Computed values

| formula | symmetry | system | method | electronic density of states near the Fermi level (within about 0.2 eV) [states/eV per atom] |
|---|---|---|---|---|
| Al4Ir2Ru2Mo | P3m1 | under uniaxial strain of +3% in the [0001] direction, other dimensions fixed | r²SCAN | 0.663 |